Computed values

| compound | space group | system | method | remark | result |
|---|---|---|---|---|---|
| MnAl5 | P6322 | (10-10) surface, 4.1 Å film | r2SCAN | doubtful | work function 4.32 eV |
| ordered Hf0.25Zr0.75O2 | C222, #21 | Nb-for-Zr substitution (site 1 of 2), 1 in 12 | r2SCAN | - | lattice constant a 5.670 Å; lattice constant b 10.61 Å; lattice constant c 5.670 Å; mean distance from the doped site to its 6 nearest neighbours 2.060 Å; change in volume per atom -0.387 % |
| HfCu4Al | F-43m, #216 | neutral Hf-on-Cu antisite, 48-atom cell | LDA | - | density of states within about 0.4 eV of the Fermi level 0.464 states/eV per atom |
| ZrRh3Zn2 | P-3m1, #164 | (10-10) facet, 11.3 Å film | r2SCAN | - | density of states within about 0.2 eV of the Fermi level 0.417 states/eV per atom |
| ordered Hf0.5Zr0.5Zn2 | F-43m, #216 | Ga-for-Zn substitution, 1 in 16 | r2SCAN | - | lattice constant a 7.317 Å; mean distance from the doped site to its 6 nearest neighbours 2.622 Å; change in volume per atom 0.185 % |
| ordered Nb2W0.5Mo2.5 | P4/mmm, #123 | neutral Nb-on-W antisite, 40-atom cell | PBEsol | - | density of states within about 0.4 eV of the Fermi level 0.611 states/eV per atom |
| Sr2CaAu2 | P4/mbm | Ta substituting for Ca, 1 in 6 | HSE06 | - | density of states within about 0.4 eV of the Fermi level 0.545 states/eV per atom |
| Co3PtNi2 | - | (100)-oriented slab, about 11 Å thick (on the ordered crystal's own axes), with Pd for the outermost Ni | PBEsol | - | work function 4.66 eV |